DFT results

r2SCAN+rVV10 run on a rearranged form of bare C54-TiSi2(001), after adsorbing 15.3 O per nm², 1.57 nm² cell (remark: a rebuilt layer, which a real surface needn't reach; from a provisional projection) finished: average ICOHP of the intact Ti–Si back bonds before surface modification (lifted surface Ti bonded to 3 added O) = -1.65 eV, mean ICOHP of unbroken Ti–Si backbonds after surface modification (lifted surface Ti bound to 3 added O) = -1.78 eV
r2SCAN+rVV10 run on NiSi(010) (Pnma, b < a and b < c) with 14.2 S atoms per nm² adsorbed on the clean surface, 1.13 nm² surface cell (remark: a rebuilt layer, which a real surface needn't reach; from a provisional projection; the starting surface has a lower form) finished: ICOHP_avg,before of retained Ni–Si back bonds for surface Ni that ends up bonded to 2 added S = -1.98 eV, mean ICOHP of remaining nickel–silicon back bonds after the modification at surface Ni attached to 2 added S = -2.05 eV